DFT results

Crystal  Case  Method  Remark  Log10 of the uptake rate on Ru(0001) over that on HfO2 (150 °C)  Log10 of the uptake rate on Ru(0001) over that on HfO2 (250 °C)
bare Ru(0001) versus amorphous HfO2 with 6.7 OH per nm²  initial uptake of HfCl4 after the inhibitor butylphosphonic acid (100 Pa; a layer with a one-molecule gap in each cell wherever it stays), precursor at 10 Pa  transition-state theory on r2SCAN+rVV10 (no better than guessing on published processes)  this method missed its lab check on sticking probabilities; first steps on ideal surfaces, not a film's selectivity; one patch of a glass that a learned potential made; this approach missed its lab check on selectivity; uptake on HfO2 may be too high; uptake on Ru(0001) is rough  -16.3  -13.9